First-principles data

YScAlN3 (space group P1), neutral N vacancy (next to 3 Al, 2 Sc and 1 Y), 24-atom cell, from the pure elements by PET-OMat-S (machine-learned potential) -> E_form 3.33 eV
SnGeSi (space group P-3m1), boron on the silicon site, 1/8 substitution by r²SCAN (remark: doubtful: it includes the strain energy of another functional's geometry) -> substitution energy 1.43 eV
Cs2GeCS (space group P-6m2) by GGA-PBEsol -> lattice parameter a 3.576 Å, cell length c 11.93 Å
NbW2CrP2 (space group P4mm) by GGA-PBE -> mean atomic volume 14.6 Å^3/atom
GaIn3Se4, ultrathin sheet by GGA-PBEsol (remark: doubtful) -> EA 4.40 eV
Ni2GeSi (space group P2_1) by GGA-PBE -> density of states N(E) averaged over approximately EF ± 0.2 eV 0.397 states/eV per atom
B19 IrW (space group Pmma), (0 0 1) slab, 14.6 Å thick film by GGA-PBE -> density of states N(E) averaged over approximately EF ± 0.2 eV 0.804 states/eV per atom
SnSb2Te4 (space group R-3m) by HSE -> calculated Eg^dir 0.322 eV